Calculated properties

With DFT-r2SCAN, we obtain for TiN (Fm-3m) (in tension along [111], other stresses relaxed) (remark: past the first instability in r2SCAN) a separation of the titanium–nitrogen neighbours most extended by the load at 15% applied tensile strain of 2.191 Å.